Computed values

crystal  symmetry  system  method  E_strained − E_unstrained [meV atom⁻¹]  mean in-plane stress σ_∥ (positive = tensile) [GPa]
Al10NbW  No. 149  ε_biax = +1.5% in the (0001) plane  MACE-MPA-0 (machine-learned potential)  5.711  3.799